formula, system, method, remark, "gas insertion energy E_ins (w.r.t. the free gas, negative for binding) [eV]"
amorphous SiO2 network, "one Cl2 molecule, at one cell's lowest site, centred 3.34 Å from the nearest atom of the undisturbed glass, closest contact Cl to O 2.79 Å", r²SCAN on r²SCAN+rVV10 geometries, not checked against measurements; a learned potential made the glass, -0.24